r²SCAN predicts that Mg<sub>3</sub>B<sub>7</sub>O<sub>13</sub>S (space group I-4c2) has a ⟨q<sub>Bader</sub>⟩(Mg) of 1.77 e, a ⟨q<sub>Bader</sub>⟩(B) of 2.43 e, a ⟨q<sub>Bader</sub>⟩(O) of -1.65 e and a ⟨q<sub>Bader</sub>⟩(S) of -0.89 e.
r²SCAN predicts that RbNaZn<sub>3</sub>O<sub>4</sub> (space group Cm) has a ⟨q<sub>Bader</sub>⟩(Rb) of 0.82 e, a ⟨q<sub>Bader</sub>⟩(Na) of 0.85 e, a ⟨q<sub>Bader</sub>⟩(Zn) of 1.23 e and a ⟨q<sub>Bader</sub>⟩(O) of -1.34 e.
r²SCAN gives Cu<sub>7</sub>Ag (space group P4/mmm) a ⟨q<sub>Bader</sub>⟩(Cu) of 0.03 e and a ⟨q<sub>Bader</sub>⟩(Ag) of -0.18 e.
r²SCAN predicts that Zr<sub>4</sub>NbRu<sub>5</sub> (space group P4/mmm) has a ⟨q<sub>Bader</sub>⟩(Zr) of 1.55 e, a ⟨q<sub>Bader</sub>⟩(Nb) of 1.15 e and a ⟨q<sub>Bader</sub>⟩(Ru) of -1.47 e.
r²SCAN gives LaMg4Zn8 (space group I4/mmm) a ⟨q<sub>Bader</sub>⟩(La) of 1.22 e and a ⟨q<sub>Bader</sub>⟩(Zn) of -0.79 e.
r²SCAN predicts that Hf<sub>2</sub>SiAs<sub>3</sub> (space group P-4m2) has a ⟨q<sub>Bader</sub>⟩(Hf) of 1.70 e, a ⟨q<sub>Bader</sub>⟩(Si) of -0.25 e and a ⟨q<sub>Bader</sub>⟩(As) of -1.05 e.
r²SCAN predicts that BaTeF<sub>6</sub> (space group Fdd2) has a ⟨q<sub>Bader</sub>⟩(Ba) of 1.76 e, a ⟨q<sub>Bader</sub>⟩(Te) of 2.79 e and a ⟨q<sub>Bader</sub>⟩(F) of -0.76 e.
r²SCAN predicts that Lu<sub>3</sub>Ga<sub>5</sub> (space group Pnma) has a ⟨q<sub>Bader</sub>⟩(Lu) of 1.50 e and a ⟨q<sub>Bader</sub>⟩(Ga) of -0.90 e.
r²SCAN gives Sc<sub>2</sub>Mg<sub>3</sub>Al<sub>2</sub> (space group Cmmm) a ⟨q<sub>Bader</sub>⟩(Sc) of 1.22 e, a ⟨q<sub>Bader</sub>⟩(Mg) of 0.15 e and a ⟨q<sub>Bader</sub>⟩(Al) of -1.43 e.
r2SCAN+U predicts that Co<sub>2</sub>O<sub>3</sub>F (space group Cmce) has a ⟨q<sub>Bader</sub>⟩(Co) of 1.80 e, a ⟨q<sub>Bader</sub>⟩(O) of -0.96 e and a ⟨q<sub>Bader</sub>⟩(F) of -0.74 e.
r²SCAN gives HfWCr4 (space group F-43m) a ⟨q<sub>Bader</sub>⟩(Hf) of 1.44 e, a ⟨q<sub>Bader</sub>⟩(W) of -0.49 e and a ⟨q<sub>Bader</sub>⟩(Cr) of -0.24 e.
r²SCAN gives calcium monophosphide (space group P-62m) a ⟨q<sub>Bader</sub>⟩(Ca) of 1.42 e and a ⟨q<sub>Bader</sub>⟩(P) of -1.42 e.
r²SCAN gives PdCu<sub>3</sub>Al<sub>2</sub> (space group C2/m) a ⟨q<sub>Bader</sub>⟩(Pd) of -1.88 e, a ⟨q<sub>Bader</sub>⟩(Cu) of -0.41 e and a ⟨q<sub>Bader</sub>⟩(Al) of 1.55 e.
r²SCAN gives ScRu<sub>6</sub>Al<sub>5</sub> (space group Immm) a ⟨q<sub>Bader</sub>⟩(Sc) of 1.51 e, a ⟨q<sub>Bader</sub>⟩(Ru) of -1.87 e and a ⟨q<sub>Bader</sub>⟩(Al) of 1.94 e.
r2SCAN+rVV10 predicts that CsEr<sub>3</sub>Se<sub>5</sub> (space group Pnma) has a ⟨q<sub>Bader</sub>⟩(Cs) of 0.81 e, a ⟨q<sub>Bader</sub>⟩(Er) of 1.89 e and a ⟨q<sub>Bader</sub>⟩(Se) of -1.30 e.
r²SCAN gives TlAlSn2F8 (space group P-1) a ⟨q<sub>Bader</sub>⟩(Tl) of 0.89 e, a ⟨q<sub>Bader</sub>⟩(Al) of 2.64 e, a ⟨q<sub>Bader</sub>⟩(Sn) of 1.61 e and a ⟨q<sub>Bader</sub>⟩(F) of -0.84 e.
r²SCAN predicts that Bi<sub>2</sub>PdO<sub>4</sub> (space group P4/ncc) has a ⟨q<sub>Bader</sub>⟩(Bi) of 1.87 e, a ⟨q<sub>Bader</sub>⟩(Pd) of 0.86 e and a ⟨q<sub>Bader</sub>⟩(O) of -1.15 e.
r²SCAN gives KCoC4O4 (space group C2/c) a ⟨q<sub>Bader</sub>⟩(K) of 0.91 e, a ⟨q<sub>Bader</sub>⟩(Co) of 0.58 e, a ⟨q<sub>Bader</sub>⟩(C) of 0.88 e and a ⟨q<sub>Bader</sub>⟩(O) of -1.25 e.
r2SCAN+rVV10 predicts that Sr<sub>11</sub>Cd<sub>6</sub>Sb<sub>12</sub> (space group C2/m) has a ⟨q<sub>Bader</sub>⟩(Sr) of 1.41 e, a ⟨q<sub>Bader</sub>⟩(Cd) of 0.11 e and a ⟨q<sub>Bader</sub>⟩(Sb) of -1.35 e.
r²SCAN predicts that BaAg<sub>3</sub>Si (space group I4mm) has a ⟨q<sub>Bader</sub>⟩(Ba) of 1.30 e, a ⟨q<sub>Bader</sub>⟩(Ag) of -0.36 e and a ⟨q<sub>Bader</sub>⟩(Si) of -0.21 e.
r²SCAN predicts that SrPa4O10 (space group I4/mmm) has a ⟨q<sub>Bader</sub>⟩(Sr) of 1.62 e, a ⟨q<sub>Bader</sub>⟩(Pa) of 2.84 e and a ⟨q<sub>Bader</sub>⟩(O) of -1.30 e.
r²SCAN predicts that Y2ZrAlN (space group P4/mmm) has a ⟨q<sub>Bader</sub>⟩(Y) of 1.47 e, a ⟨q<sub>Bader</sub>⟩(Zr) of 1.02 e, a ⟨q<sub>Bader</sub>⟩(Al) of -1.90 e and a ⟨q<sub>Bader</sub>⟩(N) of -2.06 e.
r²SCAN predicts that Y<sub>2</sub>AuSn (space group P2<sub>1</sub>/m) has a ⟨q<sub>Bader</sub>⟩(Y) of 1.69 e, a ⟨q<sub>Bader</sub>⟩(Au) of -1.85 e and a ⟨q<sub>Bader</sub>⟩(Sn) of -1.53 e.
r2SCAN+rVV10 gives RbBiGeSe3 (space group P21/m) a ⟨q<sub>Bader</sub>⟩(Rb) of 0.81 e, a ⟨q<sub>Bader</sub>⟩(Bi) of 1.19 e, a ⟨q<sub>Bader</sub>⟩(Ge) of 0.57 e and a ⟨q<sub>Bader</sub>⟩(Se) of -0.85 e.